crystal & theory & remark & minimum energy thermochemically required for the reaction at 0 K [eV] \\
\hline
dipolar dissociation (DD) channel e⁻ + BH2(NH3) → H⁻ + [BH(NH3)]⁺ + e⁻ (gas phase) & PBE0-D3(BJ)//ωB97X-D3(BJ) & not checked against measurements & 9.73 \\
NH2⁻ formation from GaH(NH2) by gas-phase DEA with loss of neutral GaH & PBE0-D3(BJ)//ωB97X-D3(BJ) & not checked against measurements & 1.65 \\
the gas-phase dissociative electron attachment e⁻ + CaMe2 → CaMe + CH3⁻ & B2GP-PLYP-D3(BJ)//ωB97X-D3(BJ) & not checked against measurements & 2.06 \\
I-atom loss on electron ionization of gaseous InBr2I (products: InBr2⁺ + I + 2 e⁻) & CCSD(T)//ωB97X-D3(BJ) & not checked against measurements & 10.38 \\